Calculated properties

| Formula | Symmetry | Functional | Width of the photon-energy range with hyperbolic dispersion [eV] | ⟨ε2^inter⟩ (800–2500 nm) |
|---|---|---|---|---|
| Ba2In3SnZn4 | P-4m2, no. 115 | r²SCAN | 0.00 | 25 |